Calculated properties

Within PBE0@PBE, Y₃CdAlS₇ [P6₃] (+1.5% biaxial strain in the (0001) plane, other dimensions held) is found to have a calculated energy gap of 4.05 eV.